First-principles data

Within r²SCAN+rVV10, a neutral Al atom on Si's site in clean Si(001)-(2×1) with its surface layer replaced by Ge (cell cross-section 2.36 nm² parallel to the surface) (remark: this method missed its lab check; may include the trapping of the dopant's carrier) is found to have a segregation energy to the 2nd atomic layer from the 9th (negative = energetically favored) of -0.64 eV, an energy change on moving the atom from the ninth to the third layer, between dimer rows of -0.30 eV, a ΔE(9→3) under a dimer row, negative when favorable of -0.64 eV, a ΔE(9→4) between dimer rows, negative when favorable of -0.22 eV, a segregation energy from the ninth to the fourth atomic layer (under a dimer row), negative if favourable of -0.21 eV and a segregation energy from layer 9 to layer 6, negative if favorable of -0.05 eV.

The reaction Si-O + H2 → Si-H + H-O of one molecule with one Si-O bond in amorphous phase of La2Si2O7 (d(Si–O) = 1.63 Å, chosen as typical, attacked SiO_4 site, leaving O coordinated by 1 Si and 2 La (103°, 134° to the bond), molecule beside the bond, unreacted) was studied in r²SCAN+rVV10 (remark: a learned potential made the glass; other bonds change too), where its Bader atomic charge Q of the attacked silicon centre equals 3.21 e, its Bader charge on the leaving O atom equals -1.54 e, its Bader charge on the attacking H atom of the molecule equals -0.03 e and its Bader charge q(H) of the transferred atom equals 0.00 e.

An ordered monolayer of the thiol C6H6S (R-SH → RS* + ½ H2, R = phenyl) on bare Re(0001) (4.36 molecules per nm², 2 per cell) was studied in rev-vdW-DF2 (remark: this kind of calculation missed its lab check), where its monolayer thickness (top atom of the uncoated surface to top atom of the molecules, excluding H) equals 5.9 Å.

A defect pair of a boron-on-gallium substitution and a lithium-on-gallium substitution (B_{Ga}–Li_{Ga}) in GaN (charge -2, atom: Li with 4 N at 2.01 to 2.14 Å, part of the defect) was studied in r²SCAN ΔSCF (remark: such values missed their lab check, which had only other elements), where its Li 1s core-level shift with respect to Li_Ga in the -2 charge state equals 0.26 eV, its initial-state term of ΔE_B(Li 1s) (reference: Li on the Ga site, defect charge -2) equals 0.24 eV and its Li 1s XPS shift due to final-state effects (referenced to lithium substituting for gallium in the -2 charge state) equals 0.02 eV.

Within DFT (r2SCAN), a Zn atom (bonded to 4 O; 2.85 Å from the defect) at an O vacancy with one H 2.3 Å away (charge -1; as H on metal; the missing O was bonded to 1 In and 3 Zn; the metals nearest to the vacant site are In at 1.9 Å, Zn at 2.0 Å, Zn at 2.2 Å, Zn at 2.2 Å and In at 3.0 Å) in non-crystalline In-Zn oxide of metal composition In:Zn = 1:1 (remark: not checked against measurements; a learned potential made the glass; it may ionize in a larger cell; metals trap two of the electrons, and in HSE06 such forms are almost never as stable as charge +1; without the cell's charged background, about 0.2 eV higher per unit of positive charge; with the core hole its sign may differ) is found to have a ΔE_B(Zn 1s, initial state) with respect to the pristine-film Zn average of 0.09 eV and an initial-state contribution to the Zn 1s binding energy shift, referenced to the same atom with no defect present of 0.00 eV.

A periodically ordered alloy containing 1 Te_Mo per 16 Mo lattice sites in Mo (Im-3m) (uncharged Mo15Te ordered cell, symmetry Pm-3m, pulled along [100] under uniaxial stress) was studied in DFT (r2SCAN), where its [010] lateral strain at a longitudinal tensile strain of 1% equals -0.3 %, its [010] lateral strain at a longitudinal tensile strain of 2.5% equals -0.7 %, its [010] lateral strain at a longitudinal tensile strain of 5% equals -1.4 %, its [010] lateral strain at a longitudinal tensile strain of 7.5% equals -2.1 %, its [010] lateral strain at a longitudinal tensile strain of 10% equals -2.9 % and its [010] lateral strain at a longitudinal tensile strain of 12.5% equals -3.7 %.

Within HSE06 on r²SCAN+rVV10 geometries, Lu_Al at the 180° domain wall parallel to (10-10) in hexagonal wurtzite AlN (IDB* zigzag inversion boundary, net charge 0 on the defect, defect density on the wall 1 per 185 Å², wall moving as a whole flat front) (remark: not checked against measurements) is found to have an activation energy for the domain wall to step through the defect (easier direction) of 5.896 eV, an energy barrier for the domain wall to step through the defect in the harder direction of 6.034 eV, a maximum cumulative energy rise as the domain wall passes the defect, easier direction of 6.011 eV, an overall energy barrier for the domain wall to pass the defect, harder direction of 6.034 eV and an energy barrier for moving the defect-free domain wall over the same wall area of 5.947 eV.

interstitial H in amorphous Al-Sn-Zn oxide (Al:Sn:Zn = 1:2:4) (mean over sites) was studied in hybrid DFT (HSE06) (remark: a learned potential made the glass; not checked against measurements), where its lowest one-hop O–O proton transfer barrier, q = +1 equals 0.63 eV.